{"formula": "wurtzite AlN", "sg": "P63mc", "case": "Li on Al's site next to Zn on Al's site, charge -1, spin 1, about Cs symmetry, nucleus: Li with 4 N at 1.92 to 2.23 Å, part of the defect, 2.23 Å from the atom with the most spin", "xc": "HSE", "contact hyperfine coupling to the lithium-7 nucleus [MHz]": -2.17, "axial component b of the ⁷Li hyperfine tensor (A∥ = A_iso + 2b) [MHz]": -1.76, "e²qQ/h for ⁷Li [MHz]": 0.37, "asymmetry parameter of the electric-field-gradient (EFG) tensor": 0.45, "local spin population from Voronoi analysis [electrons]": 0.071, "p-orbital spin population in the atom's PAW sphere [electrons]": 0.008}
{"formula": "MgO", "sg": "Fm-3m", "case": "Ga on Mg's site next to Li on Mg's site, charge +1, spin 1/2, about Cs symmetry, nucleus: Li with 6 O at 1.96 to 2.31 Å, part of the defect, 2.31 Å from the atom with the most spin", "xc": "r²SCAN on HSE06 geometries", "remark": "HSE06, which gave the structure, may spread the hole too far", "contact hyperfine coupling to the lithium-7 nucleus [MHz]": -3.17, "axial component b of the ⁷Li hyperfine tensor (A∥ = A_iso + 2b) [MHz]": 1.14, "e²qQ/h for ⁷Li [MHz]": -0.03, "local spin population from Voronoi analysis [electrons]": 0.000}
{"formula": "beta-Ga2O3", "sg": "C2/m", "case": "Li on Ga's site next to N on O's site, charge +2, spin 1/2, on the Ga site with 4 O at a mean 1.84 Å and the O site with 3 Ga at a mean 1.87 Å, about C1 symmetry, nucleus: Li with 4 O at 1.73 to 2.12 Å, 1 N at 2.15 Å and 1 Ga at 2.42 Å, part of the defect, 2.15 Å from the atom with the most spin", "xc": "HSE", "contact hyperfine coupling to the lithium-7 nucleus [MHz]": -6.24, "axial component b of the ⁷Li hyperfine tensor (A∥ = A_iso + 2b) [MHz]": 2.29, "e²qQ/h for ⁷Li [MHz]": 0.25, "asymmetry parameter of the electric-field-gradient (EFG) tensor": 0.65, "local spin population from Voronoi analysis [electrons]": 0.017, "s contribution to the site's PAW-sphere spin magnetisation [electrons]": -0.001}
{"formula": "alpha-gallium nitride", "case": "Li_Ga–Sc_Ga center, charge -1, spin 1/2, about C1 symmetry, nucleus: Li with 4 N at 1.95 to 2.36 Å, part of the defect, 2.36 Å from the atom with the most spin", "xc": "DD-PBE0 on HSE06 geometries", "contact hyperfine coupling to the lithium-7 nucleus [MHz]": -6.50, "axial component b of the ⁷Li hyperfine tensor (A∥ = A_iso + 2b) [MHz]": 2.68, "e²qQ/h for ⁷Li [MHz]": -0.36, "local spin population from Voronoi analysis [electrons]": 0.021}